Simulation summary

PET-OMat-S (machine-learned potential) predicts that a substitutional W impurity at the vanadium site (W_V) (next to 4 Al and 8 V) in V₅Al₃ (C2/m) (1 out of 20) has a ΔE_sub of 0.45 eV.

DFT-LDA gives a substitutional Pb impurity at the Mn site (Pb_Mn) in B2 NiMn (1 out of 16) (remark: doubtful: it includes the strain energy of another functional's geometry) a ΔE_sub of 0.39 eV.

DFT-LDA gives a substitutional Cu impurity at the Ni site (Cu_Ni) in Ru₅Ni (R32) (1 out of 4) (remark: doubtful: it includes the strain energy of another functional's geometry) a ΔE_sub of 0.56 eV.

MACE-MPA-0 (machine-learned potential) gives Sn substituting for Ta (3-fold site) in Ba5Ta4O15 (P-3m1) (1 in 4) a ΔE_sub of 6.58 eV.

r2SCAN+D3(BJ)-ATM+SOC predicts that a substitutional Al impurity at the Sb site (Al_Sb) (3-fold site) in Sb₂AsS₂ (C2/m) (1 out of 12) (remark: doubtful: it includes the strain energy of another functional's geometry) has a ΔE_sub of -0.18 eV.

DFT (PBEsol) gives Pb substituting for Al in AgZn2AlO4 (I-42m) (1 in 4) (remark: doubtful) a ΔE_sub of 6.06 eV.

r2SCAN meta-GGA gives Br substituting for Cl in BaBi4O6Cl2 (I4/mmm) (1 in 4) (remark: doubtful: it includes the strain energy of another functional's geometry) a ΔE_sub of 0.32 eV.

DFT (PBEsol) predicts that a substitutional vanadium impurity at the Mn site in MoMnFeAl (P4mm) (1 out of 8) has a ΔE_sub of 0.55 eV.

AM05 gives Ge substituting for As (site 1 of 2) in AsTeS2 (P1) (1 in 8) (remark: doubtful: it includes the strain energy of another functional's geometry) a ΔE_sub of 0.50 eV.

DFT (PBEsol) predicts that a substitutional Te impurity at the S site (Te_S) (2-fold site) in CuPS₃ (P4₂/mnm) (1 out of 24) has a ΔE_sub of 0.79 eV.

DFT-LDA predicts that a substitutional Hg impurity at the Ga site (Hg_Ga) (next to 1 As and 3 P) in Ga₃P₂As (P6₃mc) (1 out of 24) (remark: doubtful: it includes the strain energy of another functional's geometry) has a ΔE_sub of 1.57 eV.

r2SCAN meta-GGA predicts that Sr substituting for Y in YB2C2 (I4/mcm) (1 in 8) (remark: doubtful) has a ΔE_sub of 0.90 eV.

r2SCAN meta-GGA predicts that a substitutional F impurity at the N site (F_N) (site 4 of 5) in Ti₆Cr₂C₃N₅ (P1) (1 out of 10) (remark: doubtful: the cell isn't fully relaxed) has a ΔE_sub of -0.62 eV.

r2SCAN+D3(BJ)-ATM gives a substitutional In impurity at the Ga site (In_Ga) (site 4 of 4) in Ga₄Al₃N₇ (Cm) (1 out of 8) a ΔE_sub of 1.58 eV.

HSE06 hybrid DFT predicts that a substitutional Ge impurity at the As site (Ge_As) in Sn₂AsTe (R3m) (1 out of 7) has a ΔE_sub of 0.61 eV.

DFT (PBEsol) predicts that a substitutional Cu impurity at the Ag site (Cu_Ag) (14-fold site) in SrAg₆Sn₂ (P4/mmm) (1 out of 24) has a ΔE_sub of 0.24 eV.

MACE-MPA-0 (machine-learned potential) gives Se substituting for Sb in CsSnSb (P3m1) (1 in 9) a ΔE_sub of -0.72 eV.

DFT (PBEsol) predicts that a substitutional Co impurity at the Cu site (Co_Cu) in CaCuAs (P31m) (1 out of 9) has a ΔE_sub of 0.83 eV.

DFT (PBEsol) predicts that a substitutional P impurity at the Se site (P_Se) in BaAg₂SnS₃Se (P1) (1 out of 4) has a ΔE_sub of 1.28 eV.

PET-MAD-S 1.6+D3(BJ) (machine-learned potential) predicts that Ga substituting for Sn in Cu2HgSnSSe3 (Cm) (1 in 4) has a ΔE_sub of -0.79 eV.

PET-OMat-S (machine-learned potential) gives a substitutional Al impurity at the In site (Al_In) (12-fold site) in HfCoIn₅ (P4/mmm) (1 out of 20) a ΔE_sub of -0.16 eV.

DFT (PBEsol) predicts that a substitutional Pd impurity at the Ag site (Pd_Ag) (8-fold site) in SrAg₄Zn (P6̄m2) (1 out of 24) has a ΔE_sub of -0.59 eV.

SG4 predicts that a substitutional Sb impurity at the As site (Sb_As) in tilasite (CaMgAsO₄F) (1 out of 4) has a ΔE_sub of 1.04 eV.

r2SCAN meta-GGA gives a substitutional Sr impurity at the Ba site (Sr_Ba) in NaCl-type BaPo (1 out of 16) a ΔE_sub of 0.29 eV.

HSE06 hybrid DFT gives As substituting for Se in TaPtSe2Te2 (P-3m1) (1 in 8) (remark: doubtful: it includes the strain energy of another functional's geometry) a ΔE_sub of 0.46 eV.

HSE06 hybrid DFT predicts that Y substituting for Ca in CaNiO3 (R-3c) (1 in 8) (remark: doubtful: it includes the strain energy of another functional's geometry) has a ΔE_sub of -4.48 eV.

HSE06 hybrid DFT gives Se substituting for Te (4-fold site) in Rh3Te8 (R-3) (1 in 24) (remark: doubtful: it includes the strain energy of another functional's geometry) a ΔE_sub of 0.27 eV.

r2SCAN+D3(BJ)-ATM gives a substitutional Rh impurity at the Nb site (Rh_Nb) in LaNbO₄ (I4₁/a) (1 out of 8) a ΔE_sub of 9.79 eV.

SOGGA predicts that a substitutional Cu impurity at the Pd site (Cu_Pd) in HfZr₂Pd (P4/mmm) (1 out of 8) (remark: doubtful: it includes the strain energy of another functional's geometry) has a ΔE_sub of 1.08 eV.

SevenNet-0 (machine-learned potential) gives a substitutional Pd impurity at the Fe site (Pd_Fe) (12-fold site) in ε-Fe₅Al₈ (1 out of 10) a ΔE_sub of -0.71 eV.

r2SCAN+rVV10 predicts that a substitutional W impurity at the Mo site (W_Mo) in D019 MoCo₃ (P6₃/mmc) (1 out of 6) (remark: doubtful: it includes the strain energy of another functional's geometry) has a ΔE_sub of -0.11 eV.

r2SCAN meta-GGA predicts that Pd substituting for Pt (site 1 of 4) in Pt2Cu (P3m1) (1 in 24) has a ΔE_sub of 0.03 eV.